{"compound": "InGa6P7", "space_group": "R3m", "system": "neutral In-on-P antisite (site 4 of 7), 42-atom cell, from the pure elements", "method": "DFT-r2SCAN", "remark": "doubtful", "defect formation energy [eV]": 3.29}
{"compound": "TaV4Mo5", "space_group": "P4/mmm", "system": "(101) surface, 9.0 Å film", "method": "r2SCAN+SOC", "remark": "doubtful: it includes the strain energy of another functional's geometry", "surface energy [J/m2]": 3.13}
{"compound": "CsRh2As2", "space_group": "I4/mmm", "system": "(101) surface, 7.7 Å film", "method": "DFT-PBEsol", "surface energy [J/m2]": 0.93}
{"compound": "GaSbTa6", "space_group": "Pm-3", "system": "neutral Sb on the Ta site, 32-atom cell, from the pure elements", "method": "OFR2", "remark": "doubtful: it includes the strain energy of another functional's geometry", "defect formation energy [eV]": 0.78}
{"compound": "AlRh8", "space_group": "I4/mmm", "system": "(110) surface, 17.0 Å film", "method": "DFT-r2SCAN", "density of states within about 0.2 eV of the Fermi level [states/eV per atom]": 1.405}
{"compound": "Cu2S3SeSiZn", "space_group": "Cm", "system": "(010) surface, 3.7 Å film", "method": "DFT-HSE06", "electron affinity [eV]": 3.13}
{"compound": "AuNiSb", "space_group": "F-43m", "method": "HISS+SOC", "density of states within about 0.2 eV of the Fermi level [states/eV per atom]": 0.366, "mean Fermi velocity [10⁵ m/s]": 11.07}
{"compound": "Ag14GaSn", "space_group": "Amm2", "system": "neutral missing Ag atom (site 4 of 7), 32-atom cell, from the pure elements", "method": "r2SCAN+D3(BJ)-ATM", "defect formation energy [eV]": 0.88}
{"compound": "GeHf4N2P", "space_group": "P-6m2", "system": "(11-20) surface, 4.9 Å film", "method": "DFT-PBEsol", "surface energy [J/m2]": 2.00}
{"compound": "Cr2Nb3Ta2TiW8", "space_group": "Pm", "method": "DFT-HSE06", "remark": "doubtful: it includes the strain energy of another functional's geometry", "energy of formation [eV/atom]": 0.15}
{"compound": "AuZn5", "space_group": "P21/m", "system": "(010) surface, 16.0 Å film", "method": "DFT-r2SCAN", "computed band gap [eV]": 0.00}
{"compound": "La2NiSn4", "space_group": "Amm2", "system": "(110) surface, 8.0 Å film", "method": "HSE12s", "density of states within about 0.2 eV of the Fermi level [states/eV per atom]": 0.524}
{"compound": "BRu", "space_group": "P63/mmc", "system": "(10-10) surface, 7.4 Å film", "method": "DFT-r2SCAN", "density of states within about 0.2 eV of the Fermi level [states/eV per atom]": 0.447}
{"compound": "Al2Mg3Pd4", "space_group": "P-3m1", "system": "Ni atom occupying a Pd lattice site (8-fold site), 1 in 16", "method": "DFT-r2SCAN", "density of states within about 0.4 eV of the Fermi level [states/eV per atom]": 0.363}
{"compound": "Cu5Ni", "space_group": "Amm2", "system": "(010) surface, 3.8 Å film", "method": "DFT-HSE06", "remark": "doubtful: it includes the strain energy of another functional's geometry", "surface energy [J/m2]": 1.43}
{"compound": "AuBi", "space_group": "Fm-3m", "system": "(110) surface, 6.2 Å film", "method": "DFT-HSE06", "remark": "doubtful: it includes the strain energy of another functional's geometry", "surface energy [J/m2]": 0.43}